rev-vdW-DF2 run on ZnAs2Cl2 [R-3m, rhombohedral] finished: formation energy per atom = -0.73 eV per atom